At the r²SCAN+rVV10 level, a-HfOxNy (O:N = 65:35) (remark: a learned potential made the glass) shows a mass density (ρ) of 10.01 g/cc, a tensile modulus of 165 GPa, an average cation coordination of 6.03, an avg. bond length of 2.129 Å and an energy of formation ΔEf of -2.99 eV atom⁻¹.
At the r²SCAN with HSE06's shift level, a-Ti₀.₉₂Bi₀.₀₈O₁.₉₆ (remark: a learned potential made the glass) shows a calculated band gap energy by the Tauc method of 3.94 eV and a refractive index at 633 nm of 2.473.